DFT results

compound; symmetry; case; method; net spin on all the Hf atoms [electrons]; net spin on all the Lu atoms [electrons]; net spin on all the O atoms [electrons]; net spin on all the Sn atoms [electrons]
monoclinic HfO2; P21/c; Lu on Hf's site next to Sn on Hf's site, charge +1, spin 1, about C1 symmetry; HSE06; -0.06; 0.01; 2.06; -0.01